Calculated properties

We ran PET-OMAD-S (machine-learned potential) on Ag2Si3 [P-3m1] and found that its formation energy is 0.34 eV per atom.